{"compound": "reaction of [TaO(OH)3(H2O)2] with H2NSO3⁻ and H⁺ in water to give [Ta(H2NSO3)(OH)4(H2O)] and H2O", "system": "ligand, in any protonation state: sulfamate", "method": "ωB97M-V/SMD//B3LYP-D4 with 12 explicit outer waters", "remark": "not checked against measurements, and ωB97M-V/SMD's mean absolute error on binding constants is 1.8 log units", "log K value for the reaction at 25 °C": 0.7, "standard free energy of reaction (ΔG°_r, 25 °C) [kJ mol⁻¹]": -3.9}